Calculations on the (100) BAlN₂ surface in Pmn2₁, #31 (7.1 Å slab) with DFT (PBE) yield a valence band maximum below the vacuum level of 5.25 eV.